Relaxed structures from a DFT study of a free-standing 1.06 nm thick (100) film of TiN (Fm-3m); 5 atomic layers, with 5.6 N atoms/nm² adsorbed in an ordered layer on the top face

They can include metastable forms, forms that only their symmetry keeps from distorting, and reference structures, such as a clean host or a free molecule. Many lattices were held, and may come from another functional.

A film (11 N and 10 Ti atoms), relaxed in PBEsol:
21
Lattice="2.9943 2.9943 0 -2.9943 2.9943 0 0 0 23.5" pbc="T T F"
N -1.501 1.501 7.47
N 1.494 1.501 7.47
Ti -0.004 0.004 7.63
Ti -0.004 2.998 7.63
N -0.002 0.003 9.596
Ti -1.5 1.501 9.637
Ti 1.495 1.501 9.638
N -0.003 2.998 9.6
Ti 0 0.003 11.665
N -1.498 1.501 11.738
N 1.497 1.5 11.738
Ti 0 2.997 11.728
N 0 0.004 13.743
Ti -1.495 1.499 13.885
Ti 1.498 1.5 13.885
N 0.001 2.997 13.892
N -1.506 1.509 15.889
N 1.501 1.501 15.889
Ti 0.002 2.997 15.906
Ti -0.006 0.013 16.333
N -0.058 0.085 18.023

A film (11 N and 10 Ti atoms), relaxed in PBEsol:
21
Lattice="2.9943 2.9943 0 -2.9943 2.9943 0 0 0 23.5" pbc="T T F"
N -1.501 4.486 7.518
N 1.494 4.485 7.516
Ti -0.006 2.99 7.682
Ti -0.001 5.984 7.682
N -0.006 2.985 9.656
Ti -1.501 4.485 9.689
Ti 1.493 4.481 9.674
N -0.002 5.98 9.656
Ti -0.004 2.973 11.751
N -1.501 4.47 11.777
N 1.493 4.474 11.768
Ti -0.005 5.968 11.751
Ti -1.502 4.472 13.831
N -0.007 2.967 13.87
Ti 1.492 4.466 13.871
N -0.002 5.962 13.87
Ti 0.039 2.916 15.926
Ti -0.049 5.91 15.926
N -1.502 1.546 15.964
N -1.502 4.312 16
N 1.492 2.19 17.086

A film (11 N and 10 Ti atoms), relaxed in PBEsol:
21
Lattice="2.9943 2.9943 0 -2.9943 2.9943 0 0 0 23.5" pbc="T T F"
N 1.461 1.494 7.522
N 1.462 4.488 7.52
Ti -0.038 2.993 7.686
Ti 2.957 2.988 7.686
Ti 1.457 1.494 9.694
N -0.037 2.993 9.66
N 2.957 2.989 9.66
Ti 1.461 4.488 9.678
N 1.464 1.494 11.782
Ti -0.034 2.99 11.755
Ti 2.96 2.991 11.755
N 1.46 4.488 11.773
Ti 1.453 1.494 13.835
N -0.037 2.993 13.875
N 2.957 2.989 13.875
Ti 1.46 4.488 13.878
Ti 0.01 0.04 15.932
Ti 0.01 2.947 15.932
N -1.389 4.488 15.998
N 1.379 4.488 15.971
N 0.741 1.494 17.091

A film (11 N and 10 Ti atoms), relaxed in r2SCAN:
21
Lattice="2.9943 2.9943 0 -2.9943 2.9943 0 0 0 23.5" pbc="T T F"
N 1.463 1.494 7.481
N 1.459 4.488 7.467
Ti -0.038 2.994 7.639
Ti 2.956 2.988 7.639
N -0.039 2.991 9.634
N 2.955 2.99 9.634
Ti 1.46 4.488 9.643
Ti 1.454 1.494 9.683
Ti -0.037 2.992 11.748
Ti 2.958 2.99 11.748
N 1.462 1.494 11.78
N 1.458 4.488 11.771
Ti 1.45 1.494 13.842
N -0.038 2.992 13.9
N 2.956 2.99 13.9
Ti 1.456 4.488 13.903
Ti 0.013 0.046 15.991
Ti 0.013 2.941 15.991
N -1.394 4.488 16.007
N 1.379 4.488 16.007
N 0.77 1.494 17.148
